Relaxed structures from a DFT study of these cases:
- interstitial N in Al6Re (Cmcm)
- interstitial N next to a vacancy of Al in Al6Re (Cmcm)
- interstitial N next to a vacancy of Re in Al6Re (Cmcm)

They can include metastable forms and reference structures, such as a clean host or a free molecule. Learned potentials proposed many of the starting structures, and made any amorphous part.

A periodic cell (Al191NRe32), relaxed in r2SCAN:
224
Lattice="0 13.1501 -8.9985 0 13.1501 8.9985 15.1758 0 8.9985" pbc="T T T"
Al 0.012 12.292 -8.089
Al 1.381 14.513 -6.675
Al 1.359 9.9 -4.508
Al 2.478 13.013 -4.485
Al 1.319 16.502 -4.495
Al 5.096 13.063 -4.422
Al 0.015 7.452 -3.604
Al 0.028 14.048 -3.622
Al 7.578 14.016 -3.602
Al 3.8 17.321 -3.588
Al 0.005 20.596 -3.588
Al 5.404 11.027 -2.568
Al 2.51 8.598 -2.377
Re 0.005 9.582 -2.252
Al 1.382 11.783 -2.282
Al 8.834 11.832 -2.267
Al 2.405 15.125 -2.281
Al 1.378 5.2 -2.237
Al 5.254 8.346 -2.208
N 4 9.708 -2.188
Re 3.71 12.974 -2.223
Al 5.16 15.061 -2.247
Re 7.582 16.164 -2.245
Al 1.365 18.369 -2.217
Re 3.792 19.456 -2.25
Al 7.569 13.978 -0.954
Al 0.008 7.426 -0.944
Al 3.78 17.317 -0.905
Al 3.587 10.842 -0.772
Al 5.126 13.085 -0.055
Al 1.331 3.237 0.012
Al 5.115 6.546 0.013
Al 2.478 6.653 -0.018
Al 1.292 9.752 0.033
Al 6.258 9.927 -0.002
Al 8.903 9.903 -0.022
Al 12.711 13.142 0.002
Al 10.049 13.165 -0.014
Al 2.438 13.279 0.004
Al 1.324 16.408 0.008
Al 8.914 16.386 0
Al 6.26 16.463 -0.005
Al 5.114 19.71 -0.008
Al 2.465 19.765 -0.003
Al 1.326 23.005 0.004
Al 0.025 5.715 0.897
Al 7.575 5.687 0.902
Al 11.378 8.997 0.892
Al 0.003 12.301 0.914
Al 7.595 12.323 0.937
Al 3.816 15.571 0.904
Al 11.391 15.568 0.9
Al 7.6 18.834 0.874
Al 0.011 18.857 0.897
Al 3.801 2.439 0.981
Al 3.841 9.015 0.98
Al 3.805 22.174 0.97
Re 0.001 3.576 2.248
Al 2.426 4.653 2.231
Re 11.379 6.861 2.247
Al 6.221 7.948 2.245
Al 8.962 7.95 2.234
Re 15.163 10.149 2.242
Al 2.407 11.236 2.241
Al 10.011 11.239 2.24
Re 3.796 13.424 2.243
Re 11.384 13.438 2.249
Al 6.21 14.514 2.232
Al 13.806 14.524 2.241
Al 2.431 17.806 2.234
Al 10.008 17.804 2.228
Al 12.756 17.81 2.249
Re 3.791 20.004 2.229
Al 6.215 21.078 2.153
Al 8.969 21.084 2.234
Al 2.432 24.361 2.234
Re 3.799 0.264 2.267
Re 7.584 3.564 2.262
Al 5.157 4.643 2.267
Re 3.794 6.849 2.271
Al 1.375 7.943 2.288
Re 7.599 10.154 2.251
Al 5.168 11.228 2.259
Al 12.75 11.236 2.256
Al 1.369 14.524 2.277
Al 8.961 14.522 2.257
Re 0.001 16.729 2.256
Re 7.585 16.721 2.252
Al 5.164 17.815 2.259
Al 1.393 21.113 2.26
Al 5.174 24.354 2.318
Al 7.593 5.713 3.59
Al 3.791 8.986 3.627
Al 11.389 9.002 3.582
Al 7.584 12.276 3.61
Al 15.156 12.288 3.589
Al 3.791 15.566 3.582
Al 11.37 15.579 3.585
Al 0.007 18.875 3.58
Al 7.566 18.883 3.559
Al 3.783 2.34 3.694
Al 3.781 22.219 3.722
Al 6.309 22.77 4.386
Al 6.26 3.316 4.515
Al 8.916 3.267 4.507
Al 2.459 6.553 4.506
Al 5.13 6.576 4.505
Al 10.053 6.589 4.5
Al 12.717 6.582 4.495
Al 1.326 9.89 4.506
Al 6.264 9.863 4.498
Al 8.926 9.854 4.494
Al 13.863 9.851 4.495
Al 2.467 13.136 4.5
Al 5.124 13.16 4.5
Al 10.057 13.154 4.495
Al 12.714 13.182 4.499
Al 1.33 16.431 4.499
Al 6.263 16.405 4.496
Al 13.837 16.429 4.493
Al 8.919 16.464 4.501
Al 10.057 19.679 4.487
Al 12.712 19.745 4.501
Al 2.491 19.76 4.492
Al 5.13 19.817 4.483
Al 8.921 23.038 4.5
Al 11.379 4.157 5.405
Al 7.591 7.435 5.421
Al 3.8 10.739 5.416
Al 11.395 10.735 5.396
Al 0.008 14.023 5.403
Al 7.59 14.025 5.402
Al 3.806 17.297 5.393
Al 11.385 17.3 5.411
Al 11.359 23.888 5.41
Al 7.649 20.52 5.47
Al 10.003 1.907 6.741
Al 13.807 5.205 6.736
Re 11.385 6.294 6.747
Al 2.42 8.499 6.737
Al 10.015 8.497 6.745
Al 12.758 8.498 6.744
Re 7.591 9.585 6.742
Al 6.217 11.787 6.74
Al 8.966 11.781 6.739
Al 13.816 11.789 6.733
Re 11.383 12.87 6.745
Al 2.425 15.065 6.738
Al 10.011 15.072 6.745
Al 12.754 15.07 6.75
Re 15.16 16.174 6.748
Al 6.21 18.343 6.74
Al 13.799 18.369 6.746
Re 3.787 19.4 6.745
Re 11.381 19.441 6.75
Re 7.593 22.694 6.728
Re 11.394 26.023 6.746
Al 12.752 1.925 6.753
Al 6.221 5.219 6.761
Al 8.961 5.205 6.759
Al 5.169 8.499 6.752
Al 1.37 11.79 6.764
Re 3.794 12.868 6.758
Al 5.165 15.063 6.759
Re 7.589 16.149 6.756
Re 0.001 16.155 6.751
Al 8.963 18.338 6.782
Al 10.014 21.643 6.753
Al 12.749 21.649 6.756
Re 15.172 22.737 6.75
Al 11.374 4.155 8.09
Al 7.582 7.468 8.113
Al 3.785 10.723 8.096
Al 11.387 10.73 8.081
Al 7.583 14.002 8.083
Al 15.168 14.011 8.059
Al 3.787 17.272 8.094
Al 11.381 17.303 8.096
Al 7.597 20.623 8.149
Al 15.166 20.603 8.096
Al 11.349 23.89 8.081
Al 13.848 3.302 8.997
Al 10.059 6.592 8.989
Al 12.721 6.564 8.996
Al 6.261 9.903 8.992
Al 8.928 9.87 8.984
Al 13.842 9.886 8.99
Al 5.122 13.145 9.017
Al 12.712 13.146 9
Al 2.469 13.181 9.013
Al 10.052 13.163 9
Al 6.255 16.417 9.012
Al 8.917 16.422 9.011
Al 13.842 16.444 9.004
Al 10.054 19.707 9.005
Al 12.712 19.723 8.999
Al 13.836 23.031 8.996
Al 11.389 9.002 9.904
Al 7.583 12.309 9.939
Al 11.377 15.573 9.911
Re 11.385 6.859 11.243
Al 13.802 7.949 11.239
Re 7.619 10.136 11.218
Al 10.014 11.24 11.25
Re 11.382 13.437 11.249
Al 13.802 14.526 11.245
Al 13.809 21.09 11.232
Re 15.17 10.15 11.253
Al 12.752 11.236 11.25
Al 6.204 14.506 11.307
Al 8.953 14.507 11.276
Al 10.007 17.805 11.256
Al 12.755 17.811 11.251
Al 15.164 5.721 12.58
Al 11.379 8.999 12.591
Al 7.566 12.242 12.625
Al 15.17 12.289 12.593
Al 11.385 15.571 12.595
Al 13.838 9.849 13.499
Al 10.051 13.149 13.506
Al 12.711 13.161 13.497
Al 13.845 16.443 13.5
Al 13.797 11.781 15.739
Al 15.171 14.012 17.083

A periodic cell (Al191NRe32), relaxed in r2SCAN:
224
Lattice="0 13.1501 -8.9985 0 13.1501 8.9985 15.1758 0 8.9985" pbc="T T T"
Re -0.001 10.154 -6.745
Al 1.378 14.515 -6.716
Al 1.189 9.899 -4.471
Al 5.086 13.005 -4.486
Al 2.475 13.062 -4.48
Al 1.328 16.452 -4.495
N 2.63 8.847 -4.184
Al 0.007 14.01 -3.586
Al 7.559 14.029 -3.629
Al 3.792 17.305 -3.595
Al 0 20.597 -3.594
Al 1.393 5.234 -2.323
Al 2.44 8.566 -2.335
Al 1.415 11.721 -2.281
Al 6.148 11.728 -2.307
Al 8.935 11.792 -2.268
Al 5.156 15.049 -2.27
Re 7.583 16.151 -2.254
Re 3.797 19.443 -2.265
Re 0.004 22.736 -2.25
Al 5.199 8.439 -2.223
Re 3.779 12.878 -2.244
Al 2.425 15.06 -2.246
Re 0.002 16.155 -2.249
Al 1.369 18.362 -2.243
Al 3.815 10.622 -1.139
Al 0.029 7.46 -0.875
Al 0.022 14.009 -0.912
Al 7.563 13.983 -0.947
Al 3.804 17.305 -0.912
Al 0.012 20.6 -0.906
Al 1.332 3.285 0.003
Al 2.474 6.553 -0.01
Al 5.124 6.56 0.007
Al 1.332 9.879 -0.016
Al 6.252 9.866 -0.013
Al 8.912 9.871 -0.01
Al 2.474 13.089 -0.009
Al 5.109 13.105 -0.016
Al 12.704 13.15 -0.004
Al 10.041 13.154 -0.008
Al 6.26 16.42 -0.008
Al 8.916 16.409 -0.003
Al 1.335 16.462 -0.005
Al 2.48 19.704 -0.021
Al 5.136 19.735 -0.019
Al 1.326 23.016 -0.017
Al 7.585 5.694 0.895
Al 3.794 9.039 0.888
Al 11.379 8.997 0.903
Al 7.585 12.297 0.917
Al 15.162 12.279 0.882
Al 3.793 15.551 0.883
Al 11.381 15.568 0.908
Al 7.585 18.836 0.883
Al 3.814 22.144 0.928
Al 3.795 2.434 0.955
Al 1.395 21.106 2.12
Al 2.412 24.396 2.119
Re 3.789 6.867 2.247
Re 11.381 6.861 2.248
Al 1.376 7.948 2.237
Al 6.208 7.946 2.234
Al 8.956 7.942 2.239
Re 7.585 10.142 2.239
Al 10.004 11.231 2.247
Al 12.745 11.232 2.24
Re 3.793 13.427 2.245
Re 11.376 13.433 2.246
Al 1.376 14.518 2.217
Al 6.213 14.51 2.237
Al 13.798 14.523 2.24
Re 7.593 16.709 2.246
Al 2.446 17.808 2.233
Al 5.172 17.79 2.225
Al 10.009 17.801 2.243
Re 3.825 19.988 2.204
Al 6.236 21.083 2.237
Al 8.966 21.085 2.232
Re 3.793 0.271 2.254
Re 7.588 3.566 2.255
Al 2.426 4.655 2.251
Al 5.161 4.657 2.251
Al 2.422 11.23 2.255
Al 5.162 11.229 2.257
Al 8.957 14.512 2.258
Re 0.021 16.742 2.261
Al 12.752 17.803 2.263
Al 5.159 24.343 2.272
Al 3.798 2.371 3.647
Al 7.59 5.719 3.577
Al 3.792 9.007 3.578
Al 11.366 8.999 3.59
Al 0.008 12.285 3.601
Al 7.578 12.271 3.598
Al 15.153 12.311 3.565
Al 3.811 15.573 3.569
Al 11.376 15.565 3.597
Al 0.105 18.925 3.582
Al 7.591 18.86 3.569
Al 3.99 22.188 3.624
Al 6.259 3.319 4.503
Al 8.92 3.279 4.499
Al 12.704 6.529 4.495
Al 2.462 6.579 4.492
Al 5.124 6.575 4.49
Al 10.048 6.584 4.5
Al 1.33 9.867 4.499
Al 6.255 9.859 4.492
Al 8.913 9.856 4.49
Al 13.795 9.855 4.51
Al 5.121 13.147 4.495
Al 10.047 13.144 4.496
Al 2.463 13.171 4.497
Al 12.705 13.16 4.501
Al 1.333 16.365 4.487
Al 6.26 16.443 4.498
Al 8.919 16.441 4.5
Al 13.845 16.421 4.501
Al 5.119 19.65 4.48
Al 10.052 19.721 4.501
Al 12.713 19.734 4.503
Al 2.523 20.065 4.508
Al 6.261 23.041 4.496
Al 8.915 22.991 4.487
Al 11.377 4.153 5.415
Al 7.582 7.431 5.415
Al 3.795 10.729 5.409
Al 11.364 10.727 5.421
Al 7.586 14.024 5.392
Al 3.783 17.291 5.401
Al 11.385 17.308 5.404
Al 7.592 20.57 5.408
Al 11.37 23.876 5.405
Al 15.044 7.417 5.494
Al 10.001 1.91 6.745
Al 12.753 1.927 6.733
Al 2.429 8.495 6.732
Re 7.587 9.581 6.739
Al 1.373 11.792 6.737
Al 6.213 11.78 6.742
Al 8.955 11.784 6.744
Al 5.168 15.063 6.734
Al 10.012 15.074 6.743
Al 12.757 15.069 6.747
Re 0.005 16.169 6.746
Al 8.961 18.355 6.749
Al 10.01 21.636 6.748
Al 12.754 21.65 6.746
Re 7.6 22.719 6.739
Re 11.382 26.018 6.745
Al 6.219 5.209 6.76
Al 8.955 5.202 6.758
Al 13.805 5.214 6.789
Re 11.363 6.287 6.756
Al 5.165 8.499 6.76
Al 10 8.494 6.751
Al 12.714 8.494 6.798
Re 15.094 9.591 6.788
Al 13.802 11.81 6.767
Re 3.797 12.864 6.751
Re 11.374 12.875 6.75
Al 2.424 15.061 6.76
Re 7.595 16.15 6.752
Al 6.217 18.339 6.762
Al 13.806 18.355 6.752
Re 3.804 19.395 6.764
Re 11.389 19.442 6.753
Al 11.375 4.15 8.096
Al 7.592 7.455 8.104
Al 3.79 10.736 8.107
Al 11.384 10.747 8.108
Al 7.588 14.005 8.077
Al 3.797 17.269 8.084
Al 11.391 17.302 8.091
Al 7.582 20.592 8.096
Al 11.373 23.882 8.088
Al 13.845 3.292 8.998
Al 10.049 6.568 8.999
Al 12.707 6.57 9.006
Al 6.266 9.87 9
Al 8.924 9.873 8.988
Al 13.835 9.874 9.025
Al 2.461 13.175 8.993
Al 5.125 13.159 9.007
Al 10.051 13.163 9.001
Al 12.714 13.167 9.004
Al 6.258 16.419 9.006
Al 8.921 16.432 9.002
Al 13.854 16.421 9.008
Al 10.056 19.713 8.999
Al 12.717 19.746 8.999
Al 13.837 23.006 8.998
Al 15.17 5.706 9.911
Al 11.38 8.99 9.899
Al 7.581 12.293 9.911
Al 15.169 12.292 9.919
Al 11.385 15.581 9.916
Al 15.173 18.859 9.892
Re 7.627 10.143 11.224
Al 10.018 11.235 11.244
Al 12.751 11.233 11.246
Al 8.962 14.521 11.249
Al 12.772 17.821 11.249
Re 15.174 3.568 11.253
Re 11.38 6.853 11.25
Al 13.806 7.942 11.253
Re 15.173 10.147 11.259
Re 11.385 13.441 11.253
Al 6.211 14.504 11.311
Al 13.811 14.536 11.273
Al 10.014 17.805 11.25
Al 13.812 21.095 11.265
Al 15.173 5.708 12.594
Al 11.385 8.996 12.587
Al 7.592 12.262 12.591
Al 11.399 15.575 12.601
Al 13.842 9.863 13.499
Al 12.712 13.14 13.497
Al 10.051 13.165 13.498
Al 13.855 16.506 13.505
Al 15.165 14.026 14.406
Al 13.801 11.781 15.752
Al 15.173 14.032 17.089

A periodic cell (Al191NRe32), relaxed in r2SCAN:
224
Lattice="0 13.1501 -8.9985 0 13.1501 8.9985 15.1758 0 8.9985" pbc="T T T"
Al 0.055 12.287 -8.098
Re 0.004 10.148 -6.754
Al 1.373 14.508 -6.727
Al 1.307 9.798 -4.478
Al 2.456 13.183 -4.495
Al 5.13 13.183 -4.495
Al 1.336 16.454 -4.483
Al 3.793 10.837 -3.778
Al 0.001 14.022 -3.584
Al 7.585 14.022 -3.584
Al 0.024 20.598 -3.611
Al 3.793 17.295 -3.497
Al 2.438 8.494 -2.301
Al 5.149 8.494 -2.301
Re 0 9.578 -2.251
Al 8.959 11.779 -2.267
Re 3.793 12.868 -2.261
Al 1.375 5.195 -2.212
Al 1.376 11.778 -2.248
Al 6.211 11.778 -2.248
Al 2.429 15.082 -2.234
Al 5.157 15.082 -2.234
Re 0.001 16.157 -2.245
Re 7.585 16.157 -2.245
Al 1.385 18.368 -2.178
Re 3.793 19.475 -2.225
Al 3.793 10.677 -0.998
Al 0.005 7.452 -0.885
Al 7.589 14.017 -0.902
Al 3.793 17.419 -0.773
Al 1.337 3.223 -0.003
Al 2.469 6.595 0.007
Al 5.117 6.595 0.007
Al 1.339 9.857 -0.005
Al 6.247 9.857 -0.005
Al 8.917 9.868 0.001
Al 2.465 13.133 0.002
Al 5.121 13.133 0.002
Al 10.048 13.139 -0.003
Al 12.707 13.122 0.002
Al 1.327 16.391 0.008
Al 6.259 16.391 0.008
Al 8.919 16.462 -0.002
Al 2.492 19.94 0.027
Al 5.094 19.94 0.027
Al 1.316 22.865 0.002
Al 0.01 5.688 0.898
Al 7.576 5.688 0.898
Al 3.793 9.032 0.927
Al 11.394 8.987 0.893
Al 0.007 12.28 0.912
Al 7.58 12.28 0.912
Al 3.793 15.54 0.897
Al 11.38 15.567 0.896
Al 0.034 18.859 0.889
Al 7.552 18.859 0.889
Al 3.793 2.476 0.991
N 3.793 24.48 1.339
Re 3.793 0.275 2.223
Re 11.381 6.853 2.243
Al 8.956 7.937 2.232
Re 7.588 10.14 2.246
Al 2.422 11.224 2.25
Al 5.164 11.224 2.25
Al 12.754 11.235 2.245
Re 11.378 13.432 2.243
Al 8.955 14.519 2.238
Al 13.808 14.506 2.222
Re 0.005 16.719 2.246
Re 7.581 16.719 2.246
Al 2.431 17.796 2.218
Al 5.155 17.796 2.218
Al 10.005 17.806 2.246
Al 8.927 21.075 2.23
Re 0.008 3.56 2.251
Re 7.578 3.56 2.251
Al 2.416 4.678 2.251
Al 5.17 4.678 2.251
Re 3.793 6.873 2.258
Al 1.375 7.944 2.269
Al 6.211 7.944 2.269
Al 10.01 11.227 2.251
Re 3.793 13.416 2.26
Al 1.375 14.508 2.275
Al 6.211 14.508 2.275
Al 12.756 17.802 2.253
Re 3.793 19.962 2.28
Al 1.475 21.158 2.255
Al 6.111 21.158 2.255
Al 2.334 24.321 2.457
Al 5.252 24.321 2.457
Al 3.793 2.428 3.645
Al -0.001 5.7 3.591
Al 7.587 5.7 3.591
Al 3.793 9.032 3.605
Al 11.394 8.995 3.576
Al 7.593 12.272 3.596
Al 15.142 12.294 3.587
Al 3.793 15.549 3.601
Al 11.383 15.571 3.581
Al 0.001 18.885 3.554
Al 7.585 18.885 3.554
Al 3.793 21.967 3.763
Al 6.25 3.304 4.515
Al 8.913 3.273 4.495
Al 2.471 6.564 4.52
Al 5.115 6.564 4.52
Al 10.05 6.583 4.493
Al 12.713 6.577 4.491
Al 8.924 9.848 4.486
Al 1.331 9.881 4.519
Al 6.255 9.881 4.519
Al 13.838 9.851 4.493
Al 2.469 13.091 4.523
Al 5.117 13.091 4.523
Al 10.049 13.158 4.492
Al 12.705 13.166 4.495
Al 8.918 16.44 4.491
Al 13.849 16.423 4.495
Al 1.326 16.475 4.495
Al 6.26 16.475 4.495
Al 2.45 19.649 4.507
Al 5.136 19.649 4.507
Al 10.049 19.727 4.491
Al 12.712 19.733 4.493
Al 6.279 22.948 4.521
Al 8.924 23.001 4.493
Al 11.378 4.159 5.389
Al 7.563 7.448 5.387
Al 15.171 7.406 5.438
Al 11.38 10.734 5.389
Al 0.016 14.023 5.388
Al 7.571 14.023 5.387
Al 3.793 17.28 5.431
Al 11.384 17.309 5.389
Al 7.591 20.556 5.438
Al 11.382 23.884 5.389
Al 3.793 10.662 5.566
Al 12.746 1.923 6.734
Al 8.959 5.203 6.723
Re 11.383 6.289 6.743
Al 10.021 8.489 6.745
Re 7.627 9.577 6.733
Al 8.949 11.79 6.709
Al 13.803 11.779 6.732
Re 11.382 12.868 6.743
Al 2.419 15.07 6.685
Al 5.167 15.07 6.685
Al 10.016 15.073 6.734
Re 7.597 16.159 6.739
Al 13.803 18.354 6.723
Re 11.379 19.439 6.743
Al 12.741 21.639 6.745
Re 7.586 22.728 6.747
Re 15.135 22.727 6.733
Re 11.38 26.018 6.743
Al 10.006 1.919 6.753
Al 6.201 5.218 6.82
Al 13.802 5.205 6.753
Al 12.754 8.492 6.752
Al 2.436 8.556 6.794
Al 5.151 8.556 6.794
Re 3.793 12.858 6.791
Al 12.756 15.069 6.753
Al 6.211 18.345 6.787
Al 8.96 18.355 6.753
Re 3.793 19.426 6.764
Al 10.008 21.642 6.752
Al 1.413 11.729 6.861
Al 6.173 11.729 6.861
Al 11.384 4.147 8.077
Al 7.617 7.423 8.055
Al 11.383 10.725 8.077
Al 7.647 14.015 8.066
Al 15.173 14.017 8.097
Al 3.793 17.298 8.11
Al 11.378 17.297 8.077
Al 7.581 20.602 8.113
Al 15.144 20.573 8.055
Al 11.378 23.875 8.077
Al 3.793 10.754 8.501
Al 2.444 13.375 8.94
Al 5.142 13.375 8.94
Al 13.847 3.299 8.996
Al 10.052 6.543 8.997
Al 12.713 6.567 8.995
Al 6.27 9.715 9.001
Al 8.915 9.897 8.986
Al 13.845 9.868 9
Al 10.055 13.122 9
Al 12.714 13.139 8.995
Al 6.249 16.373 8.995
Al 8.915 16.449 8.996
Al 13.842 16.462 8.996
Al 10.049 19.717 8.995
Al 12.71 19.693 8.997
Al 13.847 23.047 8.986
Al 11.368 8.987 9.891
Al 7.531 12.287 9.899
Al 11.382 15.567 9.895
Re 11.381 6.853 11.241
Al 13.806 7.937 11.23
Re 7.582 10.148 11.243
Re 15.174 10.14 11.245
Al 10.008 11.235 11.243
Al 12.752 11.227 11.249
Re 11.384 13.432 11.241
Al 8.954 14.506 11.22
Al 13.807 14.519 11.236
Al 12.757 17.806 11.244
Al 13.834 21.075 11.229
Al 6.213 14.508 11.27
Al 10.006 17.802 11.251
Al 11.368 8.995 12.574
Al 7.62 12.294 12.585
Al 15.169 12.272 12.595
Al 11.379 15.571 12.58
Al 13.837 9.848 13.484
Al 10.057 13.166 13.493
Al 12.713 13.158 13.49
Al 13.844 16.44 13.489
Al 13.813 11.79 15.707
Re 15.165 16.159 15.737
Al 15.115 14.015 17.064

A periodic cell (Al191NRe32), relaxed in r2SCAN:
224
Lattice="0 13.1501 -8.9985 0 13.1501 8.9985 15.1758 0 8.9985" pbc="T T T"
Al 0.027 12.268 -8.09
Al 1.379 14.536 -6.729
Al 0.015 12.282 -5.42
Al 1.32 9.873 -4.514
Al 2.468 13.104 -4.52
Al 5.099 13.152 -4.534
Al 1.329 16.481 -4.492
Al 0 7.453 -3.603
Al 3.793 10.716 -3.587
Al 0.004 14.019 -3.605
Al 7.579 14.024 -3.608
Al 3.808 17.345 -3.615
Al 0.006 20.603 -3.601
Al 1.377 5.211 -2.254
Al 2.424 8.499 -2.261
Al 5.176 8.501 -2.262
Al 1.378 11.777 -2.258
Al 6.213 11.778 -2.274
Re 3.798 12.864 -2.256
Al 2.425 15.063 -2.291
Al 5.168 15.068 -2.258
Re 0.002 9.579 -2.247
Al 8.95 11.78 -2.232
Re 0.007 16.156 -2.249
Re 7.588 16.157 -2.248
Al 1.377 18.369 -2.239
Re 3.802 19.457 -2.223
Al 0.011 7.436 -0.916
Al 3.793 10.727 -0.915
Al 0.001 14.012 -0.917
Al 7.577 14.015 -0.912
Al 3.777 17.282 -0.936
Al 1.331 3.297 -0.007
Al 2.468 6.575 0.002
Al 5.124 6.582 0.002
Al 1.333 9.857 -0.004
Al 6.257 9.865 -0.003
Al 8.908 9.855 -0.001
Al 5.123 13.136 -0.004
Al 12.706 13.135 0
Al 2.467 13.165 -0.011
Al 10.047 13.155 0
Al 1.333 16.411 0.003
Al 8.917 16.425 0.003
Al 6.255 16.483 0
Al 2.467 19.761 0.011
Al 1.266 22.981 0.016
Al 5.118 19.57 0.052
Al 0.009 5.713 0.909
Al 7.579 5.705 0.905
Al 3.799 8.998 0.904
Al 11.364 8.996 0.911
Al 0.004 12.281 0.898
Al 7.588 12.285 0.914
Al 3.808 15.582 0.922
Al 11.386 15.565 0.904
Al 0.012 18.862 0.909
Al 7.614 18.866 0.928
Al 3.772 2.47 0.95
Al 3.629 22.1 0.968
Re 3.742 0.335 2.233
Re 0.001 3.574 2.248
Al 8.953 7.941 2.247
Re 0.003 10.148 2.246
Re 7.583 10.143 2.249
Al 2.421 11.235 2.236
Re 3.795 13.429 2.24
Al 6.218 14.518 2.249
Al 13.814 14.511 2.243
Re 0.001 16.717 2.249
Al 10.022 17.8 2.245
Al 2.482 24.337 2.203
Re 7.584 3.564 2.251
Al 2.42 4.674 2.259
Al 5.16 4.66 2.278
Re 3.795 6.868 2.256
Re 11.375 6.853 2.25
Al 1.378 7.949 2.256
Al 6.212 7.947 2.254
Re 15.122 10.143 2.263
Al 5.168 11.227 2.265
Al 10.008 11.227 2.253
Al 12.745 11.233 2.26
Re 11.383 13.431 2.251
Al 1.376 14.514 2.257
Al 8.959 14.512 2.251
Re 7.599 16.713 2.255
Al 2.419 17.809 2.251
Al 5.164 17.777 2.298
Al 12.761 17.798 2.251
Re 3.809 19.984 2.282
Al 1.343 21.09 2.286
Al 6.23 21.134 2.291
Al 9.001 21.068 2.268
Al 3.766 2.408 3.622
Al 0.004 5.707 3.598
Al 7.577 5.707 3.591
Al 3.772 9.025 3.577
Al 11.372 8.991 3.597
Al 7.581 12.268 3.609
Al 3.791 15.549 3.61
Al 11.388 15.57 3.59
Al 7.599 18.842 3.609
Al 0.003 18.851 3.599
Al 3.795 22.179 3.571
Al 6.262 23.073 4.425
Al 6.25 3.276 4.5
Al 8.913 3.293 4.5
Al 2.464 6.567 4.508
Al 5.117 6.62 4.525
Al 10.049 6.563 4.5
Al 12.711 6.571 4.497
Al 6.245 9.819 4.536
Al 1.315 9.907 4.5
Al 8.916 9.862 4.492
Al 13.837 9.863 4.511
Al 2.464 13.107 4.492
Al 5.121 13.146 4.493
Al 10.054 13.15 4.499
Al 12.714 13.159 4.506
Al 1.328 16.441 4.498
Al 6.269 16.431 4.506
Al 8.928 16.429 4.502
Al 13.847 16.43 4.5
Al 5.131 19.711 4.507
Al 10.062 19.721 4.507
Al 12.719 19.716 4.504
Al 2.469 19.752 4.508
Al 8.941 22.998 4.518
Al 11.382 4.146 5.41
Al 7.575 7.437 5.419
Al 11.381 10.734 5.399
Al 0.003 14.017 5.404
Al 7.591 14.015 5.415
Al 3.798 17.324 5.388
Al 11.387 17.298 5.411
Al 7.585 20.616 5.379
Al 11.384 23.873 5.406
Al 3.775 10.693 5.453
Al 10.002 1.919 6.744
Al 6.214 5.207 6.728
Al 13.809 5.205 6.743
Re 11.394 6.282 6.744
Al 2.385 8.491 6.655
Al 10.029 8.48 6.726
Re 7.64 9.58 6.745
Al 6.227 11.779 6.722
Al 8.972 11.78 6.728
Al 13.809 11.785 6.748
Re 3.802 12.884 6.732
Al 2.421 15.073 6.73
Al 5.17 15.081 6.737
Re -0.001 16.157 6.745
Al 6.223 18.357 6.748
Al 8.961 18.359 6.748
Al 13.807 18.356 6.747
Al 10.008 21.639 6.746
Al 12.745 21.641 6.743
Re 7.583 22.731 6.745
Re 15.135 22.734 6.741
Re 11.368 26.017 6.744
Al 12.748 1.917 6.753
Al 8.961 5.209 6.759
Al 12.762 8.489 6.754
Al 1.344 11.795 6.75
Re 11.381 12.867 6.757
Al 10.014 15.07 6.76
Al 12.757 15.068 6.752
Re 7.599 16.156 6.752
Re 3.8 19.449 6.754
Re 11.385 19.436 6.753
Al 5.141 8.591 7.046
Al 11.378 4.155 8.097
Al 7.607 7.431 8.08
Al 11.418 10.713 8.081
Al 7.603 14.009 8.103
Al 3.801 17.298 8.074
Al 11.382 17.305 8.097
Al 7.585 20.586 8.076
Al 15.16 20.594 8.082
Al 11.361 23.874 8.089
Al 3.594 10.853 8.163
N 4.757 9.551 8.683
Al 13.846 3.295 8.995
Al 10.071 6.594 8.993
Al 12.727 6.565 8.995
Al 9.016 9.813 8.993
Al 13.86 9.859 8.994
Al 10.05 13.145 9.015
Al 12.714 13.15 9
Al 2.454 13.213 8.993
Al 5.1 13.255 8.993
Al 6.25 16.414 9.002
Al 8.913 16.436 9.002
Al 13.848 16.439 8.998
Al 10.047 19.727 8.998
Al 12.71 19.721 9.001
Al 13.815 23.023 8.998
Al 6.463 9.986 9.069
Al 11.435 8.993 9.917
Al 11.379 15.567 9.902
Al 7.49 12.302 9.994
Al 13.818 7.939 11.249
Al 12.757 11.227 11.244
Re 11.388 13.437 11.25
Al 13.806 14.519 11.243
Al 10.005 17.803 11.246
Al 12.753 17.805 11.245
Al 13.782 21.093 11.25
Re 11.404 6.846 11.251
Re 7.731 10.102 11.253
Al 10.036 11.235 11.258
Al 6.173 14.521 11.271
Al 8.944 14.503 11.255
Al 11.396 8.984 12.6
Al 7.514 12.242 12.593
Al 15.163 12.293 12.578
Al 11.374 15.575 12.587
Al 13.84 9.86 13.493
Al 10.043 13.149 13.489
Al 12.707 13.16 13.498
Al 13.842 16.43 13.495
Al 13.783 11.785 15.741
Al 15.154 14.02 17.093
